DFT results

Cs2KBi [P63/mmc, no. 194]
functional: r2SCAN+rVV10
ΔE(VB1–VB2): 0.00 eV

C17H17NO3 [P21/m, no. 11]
functional: r2SCAN+rVV10
ΔE(VB1–VB2): 0.16 eV

Ba4N2HCl [R-3m, no. 166]
functional: r2SCAN+rVV10
ΔE(VB1–VB2): 0.07 eV

CaMgSbI [R-3m]
functional: r2SCAN+rVV10
ΔE(VB1–VB2): 0.00 eV

BaSrTe2 [P4/mmm, no. 123]
functional: r2SCAN+rVV10
ΔE(VB1–VB2): 0.00 eV

K2GaI5 [I4mm]
functional: r2SCAN+rVV10
ΔE(VB1–VB2): 0.24 eV

CsKPbF6 [P312, no. 149]
functional: DFT-r2SCAN
ΔE(VB1–VB2): 0.00 eV

La3Ga5GeO14 [P321]
functional: DFT-r2SCAN
ΔE(VB1–VB2): 0.00 eV

RbNbO(P2O7) [P21/c, no. 14]
functional: DFT-r2SCAN
ΔE(VB1–VB2): 0.00 eV

Tl3PrPm2Te6 [C2/m, no. 12]
functional: r2SCAN+rVV10
ΔE(VB1–VB2): 0.90 eV

WMo3Se2S6 [P-6m2]
functional: r2SCAN+rVV10
ΔE(VB1–VB2): 0.10 eV

LaZnSbO [R-3m, no. 166]
functional: DFT-r2SCAN
ΔE(VB1–VB2): 0.00 eV

RbLiScF5 [C2/c, no. 15]
functional: DFT-r2SCAN
ΔE(VB1–VB2): 0.00 eV

C13H23BrO [P21, no. 4]
functional: r2SCAN+rVV10
ΔE(VB1–VB2): 0.00 eV

WFeSn [F-43m]
functional: DFT-r2SCAN
ΔE(VB1–VB2): 0.00 eV

K2SrPa2O7 [I4/mmm, no. 139]
functional: DFT-r2SCAN
ΔE(VB1–VB2): 0.06 eV

RbK2MgBr5 [Immm]
functional: r2SCAN+rVV10
ΔE(VB1–VB2): 0.09 eV

LiAcO2 [Cmcm, no. 63]
functional: DFT-r2SCAN
ΔE(VB1–VB2): 0.20 eV

Li2SnGeSe4 [Cm, no. 8]
functional: r2SCAN+rVV10
ΔE(VB1–VB2): 0.36 eV

TlYGeBr6 [P312, no. 149]
functional: r2SCAN+rVV10
ΔE(VB1–VB2): 1.01 eV

C13H11ClO4 [P-1, no. 2]
functional: r2SCAN+rVV10
ΔE(VB1–VB2): 0.00 eV

Ba3(AsO4)2 [R-3m, no. 166]
functional: DFT-r2SCAN
ΔE(VB1–VB2): 0.00 eV

Sn4GeS6 [Cc, no. 9]
functional: r2SCAN+rVV10
ΔE(VB1–VB2): 0.13 eV

Ag3Bi3SnS8 [R-3m, no. 166]
functional: DFT-r2SCAN
ΔE(VB1–VB2): 0.09 eV